First-principles data

r2SCAN predicts that scandium hafnium nitride (Sc2HfN2) in R-3m, #166 has a states at Fermi level with spin-orbit coupling of 0.37 per eV per atom and a cohesive energy with spin-orbit coupling of 6.40 eV/atom.
r2SCAN predicts that Tb3NS3 in Pnma, #62 (temperature: 300 K) has a median speed (heat carriers along the worst direction) of 1.7 km/s and a median lifetime (heat carriers along the worst direction) of 20 ps.